Computed values

H interstitial in amorphous InGaZnO4 (cooling rate 3 K/ps), 168-atom sample no. 1, Fermi level at the conduction band minimum, against ½H2 | DD-PBE0 (remark: a learned potential made the glass; the activation energy is too high, to judge by measurements; corrected for the glass's own relaxation) | E_form,min + E_mig (long-range), charge +1 0.72 eV